First-principles data

Task: estimate the GGA-PBEsol result for one adsorbed Mo atom at a step along the close-packed direction of Mo(110) with an alternating Mo–W edge (remark: the same calculation in r2SCAN+rVV10 missed its lab check on barriers; the added element's arrangement is assumed).
Answer: upper-terrace diffusion barrier (hopping) 0.685 eV, edge-diffusion activation barrier at the lower step edge (hop mechanism) 0.734 eV, step-edge crossing barrier for a downward hop, referenced to the adatom at the upper edge 1.698 eV, step-edge (Ehrlich–Schwoebel) barrier for interlayer hopping, descent saddle minus terrace saddle 1.309 eV, activation energy for step descent via the exchange mechanism, starting at the upper edge 0.728 eV and excess energy of the exchange-descent transition state over the terrace-diffusion transition state 0.338 eV

Q: What does GGA-PBEsol give for one adsorbed Ag atom at an A-type step (square, {100}-like step face) on Ag(111) (remark: the same calculation in r2SCAN+rVV10 missed its lab check on barriers)?
A: The upper-terrace diffusion barrier (hopping) is 0.070 eV, the edge-diffusion activation barrier at the lower step edge (hop mechanism) is 0.311 eV, the step-edge crossing barrier for a downward hop, referenced to the adatom at the upper edge is 0.475 eV, the step-edge (Ehrlich–Schwoebel) barrier for interlayer hopping, descent saddle minus terrace saddle is 0.404 eV, the activation energy for step descent via the exchange mechanism, starting at the upper edge is 0.399 eV and the excess energy of the exchange-descent transition state over the terrace-diffusion transition state is 0.328 eV.

Q: What does RPBE give for one adsorbed Cu atom at an A-type step (square microfacet) of Cu(111) with an alternating Cu–Sn step edge (remark: the same calculation in r2SCAN+rVV10 missed its lab check on barriers; the adatom is metastable, as it's lower once it enters or rearranges the surface; the added element's arrangement is assumed)?
A: The upper-terrace diffusion barrier (hopping) is 0.061 eV, the edge-diffusion activation barrier at the lower step edge (hop mechanism) is 0.217 eV, the step-edge crossing barrier for a downward hop, referenced to the adatom at the upper edge is 0.459 eV, the step-edge (Ehrlich–Schwoebel) barrier for interlayer hopping, descent saddle minus terrace saddle is 0.445 eV, the activation energy for step descent via the exchange mechanism, starting at the upper edge is 0.196 eV and the excess energy of the exchange-descent transition state over the terrace-diffusion transition state is 0.181 eV.

Q: What does GGA-PBEsol give for a single Ti adatom at a type-A step edge (square microfacet) of Ru(0001) (remark: the same calculation in r2SCAN+rVV10 missed its lab check on barriers)?
A: The upper-terrace diffusion barrier (hopping) is 0.344 eV, the edge-diffusion activation barrier at the lower step edge (hop mechanism) is 0.644 eV, the step-edge crossing barrier for a downward hop, referenced to the adatom at the upper edge is 0.634 eV, the step-edge (Ehrlich–Schwoebel) barrier for interlayer hopping, descent saddle minus terrace saddle is 0.674 eV, the activation energy for step descent via the exchange mechanism, starting at the upper edge is 0.419 eV and the excess energy of the exchange-descent transition state over the terrace-diffusion transition state is 0.458 eV.